Calculated properties

[PET-OMat-S (machine-learned potential)] monoclinic Zn6CuRuCaSr (#8): elastic Debye temperature = 205.3 K
[HSE12s] tetragonal Cu2SrAs2 (#129), (100) facet, film thickness 6.4 Å (remark: doubtful: it includes the strain energy of another functional's geometry): surface energy = 0.8 J/m²
[HSE06] AlAuTa2, (110) thin film, about 8 Å thick, with indium in place of the outermost aluminum: work function = 4.5 eV
[HSE06] cubic PuSb (#225), (001) facet, film thickness 6.1 Å: work function = 4.4 eV
[r²SCAN+D3(BJ)] TaPt2 (Pnma), (001) surface, 4.3 Å film: work function = 4.2 eV
[PBEsol] orthorhombic Au3YCa2 (#65), neutral vacant Ca site (Va_Ca), 24-atom simulation cell: density of states within about 0.4 eV of the Fermi level = 0.652 states/eV per atom
[AM05] orthorhombic ZnHgCdS3 (#25), Au-on-Zn substitution (Au_Zn) (site 2 of 2), 1 out of 4 (remark: doubtful): net spin moment of the cell = 0.000 μB, largest spin moment on one atom = 0.000 μB
[rVV10] trigonal CrTa2Se4Te2 (#156), Cl-on-Se substitution (Cl_Se) (site 4 of 4), 25% Cl-doped (remark: not the ground state; doubtful): lattice constant a = 3.462 Å, lattice constant c = 20.45 Å, mean distance from the doped site to its 3 nearest neighbours = 2.588 Å, change in volume per atom = -2.430 %
[r2SCAN] cubic CuRh2Zr (#225), neutral Zr-on-Cu antisite defect (Zr_Cu), 32-atom cell, chemical potentials of the pure elements: formation energy = -2.0 eV
[LDA] orthorhombic Bi2SeO6 (#68) (remark: doubtful: it includes the strain energy of another functional's geometry): formation energy = -1.1 eV per atom
[BEEF-vdW] InGaBi2 (I-42d), (110) surface, 9.2 Å film (remark: doubtful: it includes the strain energy of another functional's geometry): surface energy = 0.3 J/m²
[PBEsol] rhombohedral AgCaF3 (#161), (11-20) facet, film thickness 8.9 Å: surface energy = 0.5 J/m²